According to TASK on r2SCAN geometries, Zn$_{2}$SnO$_{4}$ (P$_{4122}$) doped with Ce on 6.25% of the Sn sites (7.7×10²⁰ cm⁻³) (periodic array of neutral dopants, at the undoped r2SCAN lattice, no spin-orbit coupling) (remark: not checked against measurements) has a computed mean energy of the lowest Ce f level in the gap (above the valence band edge) of 2.43 eV, a computed bottom of the lowest Ce f level in the gap (above the valence band edge) of 2.43 eV, a computed top of the lowest Ce f level in the gap (above the valence band edge) of 2.43 eV, a filling of the lowest Ce f level in the gap of 0.0 % and a share on Ce of the lowest Ce f level in the gap of 100 %.